Calculated properties

formula	system	functional	remark	NQCC C_Q for ¹⁷O [MHz]
am-InGaZnO4	O atom (bonded to 1 In, 1 Ga and 1 Zn; 2.83 Å from the defect) at an O vacancy with one H 2.3 Å away (charge -1; as H on metal; the missing O was bonded to 3 In and 1 Ga; the metals nearest to the vacant site are In at 1.9 Å, In at 1.9 Å, Ga at 2.1 Å, In at 2.6 Å and Ga at 3.6 Å)	LAK on r²SCAN geometries	such values missed their lab check; a learned potential made the glass; it may ionize in a larger cell; metals trap two of the electrons, and in HSE06 such forms are almost never as stable as charge +1; the sign means little, as η is near 1	-5.35